DFT results

- β-Si$_{3}$N$_{4}$(0001) slab terminated by 6.0 NH$_{2}$ and 6.0 NH per square nanometer of surface, surface N atom (bonded to 2 H and Si, and to Hf of the adsorbate; donating an H bond to N; level with the adsorbate-free surface's top heavy atom) beside intact adsorbed HfCl4, surface coverage 0.67 nm⁻²: r²SCAN+rVV10 bond length N-H 1.03 Å, bond length N-Si 1.80 Å, bond length N-Hf (to the adsorbate) 2.34 Å, hydrogen-bond length from H to its acceptor (donated to N) 1.95 Å